Simulation summary

1. one Mo atom on free-standing monolayer 1T-HfS2 with two S vacancies, one in each face and as close as they can be, where it lands: r²SCAN+rVV10 (remark: this method missed its lab check) magnitude of z relative to the sheet midplane 1.60 Å
2. amorphous oxide of In and Zn in the atomic ratio 1:5, Zn atom (bonded to 4 O; 3.83 Å from the defect) at an O vacancy (charge +2; the missing O was bonded to 4 Zn; nearest metals Zn at 2.1 Å, Zn at 2.5 Å, Zn at 2.6 Å, Zn at 2.7 Å and Zn at 3.7 Å): HSE06 on r²SCAN geometries (remark: such values missed their lab check; a learned potential made the glass; includes a lasting rearrangement of the glass) ⁶⁷Zn NQCC (C_Q) -18.7 MHz